{"compound": "O_N in an amorphous-HfO₂ stack with TaN(001) electrodes on both sides", "system": "electrode surface layer at interface 1, local coordination 1×Hf + 5×Ta, areal concentration 8.0×10¹³ cm⁻²", "method": "DFT (PBEsol)", "remark": "one site in one model; only its sign was checked against measurements", "ΔΦ_B,n (> 0 when the effective work function increases) [eV]": -0.06}
{"compound": "Al_N in the TiN(001)/m-HfO₂(010)/TiN(001) stack with 3.7 excess O per nm²", "system": "2.4 Å from the outermost electrode plane at interface 1, site bonded to 5 Ti, 9.4×10¹³ cm⁻²", "method": "LAK", "remark": "one site in one model; the defect moves or rebonds away from this site; includes a wider rearrangement of the stack; only its sign was checked against measurements", "ΔΦ_B,n (> 0 when the effective work function increases) [eV]": -0.04}
{"compound": "interstitial B in a stack of orthorhombic Hf0.5Zr0.5O2 between TiN(111) electrodes with 5.6 more O per nm²", "system": "1.6 Å from the terminating plane of the electrode at interface 1, density per area 6.3×10¹³ cm⁻²", "method": "hybrid DFT (HSE06)", "remark": "one site in one model; the defect moves or rebonds away from this site; another form of the defect shifts it differently; run without spin; only its sign was checked against measurements", "ΔΦ_B,n (> 0 when the effective work function increases) [eV]": 0.15}
{"compound": "N interstitial in a Ti₃AlC(001)/amorphous HfO₂/Ti₃AlC(001) stack", "system": "defect density = 7.2×10¹³ cm⁻², located in the electrode's outer plane at interface 1", "method": "hybrid DFT (HSE06)", "remark": "one site in one model; run without spin; only its sign was checked against measurements", "ΔΦ_B,n (> 0 when the effective work function increases) [eV]": 0.03}
{"compound": "substitutional Mg at the Al site in amorphous Al₂O₃ between two Mo(110) electrodes", "system": "2.9 Å from the outermost electrode plane at interface 1, site bonded to 4 O, 8.9×10¹³ cm⁻²", "method": "DFT (r2SCAN)", "remark": "one site in one model; includes another atom's leaving its site; includes a wider rearrangement of the stack; another form of the defect shifts it differently; only its sign was checked against measurements", "ΔΦ_B,n (> 0 when the effective work function increases) [eV]": -0.17}
{"compound": "substitutional N on the O site in the W(001)/orthorhombic Hf₀.₅Zr₀.₅O₂/W(001) stack", "system": "1.8 Å from the outermost atomic plane of the electrode at interface 2, coordinated by 1 W and 2 Zr, 7.5×10¹³ cm⁻²", "method": "LAK", "remark": "one site in one model; only its sign was checked against measurements", "ΔΦ_B,n (> 0 when the effective work function increases) [eV]": -0.05}
{"compound": "substitutional H at the O site in amorphous HfO₂ between two Pt(111) electrodes", "system": "1.9 Å from the outermost atomic plane of the electrode at interface 1, coordinated by 2 Hf and 1 Pt, 9.9×10¹³ cm⁻²", "method": "LAK", "remark": "one site in one model; the defect moves or rebonds away from this site; includes a wider rearrangement of the stack; run without spin; only its sign was checked against measurements", "ΔΦ_B,n (> 0 when the effective work function increases) [eV]": -0.25}
{"compound": "O_N in the TiN(001)/a-Ta₂O₅/TiN(001) stack with 5.2 excess O per nm²", "system": "at interface 1, in the electrode monolayer next to the oxide, with 5 Ti–defect bonds, 8.6×10¹³ cm⁻²", "method": "LAK", "remark": "one site in one model; only its sign was checked against measurements", "ΔΦ_B,n (> 0 when the effective work function increases) [eV]": -0.01}